Computed values

compound  symmetry  case  theory  remark  result
pristine Cu(111)  -  recoil ejection of Cu from the surface, kick along the outward normal to the Cu atom, which has 9 Cu-Cu bonds to the surface and is outermost, 0.66 nm² cell at 0 K  DFT (r2SCAN)  -  mean length of its Cu-Cu bonds to the surface (before the kick) 2.52 Å; Bader charge of the kicked Cu (before the kick) -0.02 e; mean Bader charge of the Cu bonded to it (before the kick) -0.01 e
Ni2In3  P-3m1  -  DFT (r2SCAN)  not checked against measurements  share of the projected density of states at the Fermi level (Ni s orbitals) 2 %; share of the projected density of states at the Fermi level (Ni p orbitals) 3 %; share of the projected density of states at the Fermi level (Ni d orbitals) 50 %; share of the projected density of states at the Fermi level (In s orbitals) 6 %; share of the projected density of states at the Fermi level (In p orbitals) 38 %; share of the projected density of states at the Fermi level (In d orbitals) 1 %
RuAl  Pm-3m  point defect Mg_{Al}  RPBE + defect scattering theory  not checked against measurements  residual resistivity in the dilute limit 0.370 μΩ cm per at.%
SiOCH, modeled as methylated amorphous SiO2 with 2.8 Si-CH3 and 1.4 OH per nm²  -  reaction OH* + Hthd → thd* + H2O (Hthd = 2,2,6,6-tetramethyl-3,5-heptanedione (enol)), simulation cell cross-section 1.45 nm²  ωB97M-V//r2SCAN+rVV10  r2SCAN+rVV10 missed its lab check on barriers; a higher saddle may lie on the way; one patch of a glass that a learned potential made; the slab may have a lower form  activation barrier (from the adsorbed state) 1.79 eV; transition-state energy (relative to the separated reactants) 0.64 eV
YPdGe  Imm2  geometry optimized at the r²SCAN level, axis convention a < c < b  DFT (r2SCAN)  -  product ρλ of resistivity and mean free path (constant mean free path, along a) 14.3 ×10⁻¹⁶ Ω m²; product ρλ of resistivity and mean free path (constant mean free path, along b) 49.0 ×10⁻¹⁶ Ω m²; product ρλ of resistivity and mean free path (constant mean free path, along c) 41.3 ×10⁻¹⁶ Ω m²; product ρλ of resistivity and mean free path (constant mean free path, from the conductivity's mean over directions) 26.2 ×10⁻¹⁶ Ω m²
H⁺ fragment ion production via e⁻ + CH3F → CH2F + H⁺ + 2e⁻ in the gas phase  -  -  PBE0-D3(BJ)//ωB97X-D3(BJ)  -  thermochemical threshold energy at 0 K 17.76 eV
aqueous equilibrium C6H5O7³⁻ ⇌ C6H4O7⁴⁻ + H⁺  -  ligand, in any protonation state: citrate  LC-ωPBE-D3(BJ)/SMD//B3LYP-D4 with no outer waters and a literature proton hydration energy  the same calculation in ωB97M-V/SMD missed its lab check; the method's mean absolute error on like measurements is 3.8 log units  pKa at 25 °C 31.7
the reaction cyclo[CH(SiI3)CHCHCHCH]* → (Cp)* + SiI3* on Si-terminated tetragonal MoSi2(112)  -  -  harmonic transition-state theory on r2SCAN+rVV10//rev-vdW-DF2  the same calculation in rev-vdW-DF2 missed its lab check on barriers; the surface itself rearranges  log10 of the backward rate constant in s⁻¹ (300 °C, per site at unit coverages) -1.5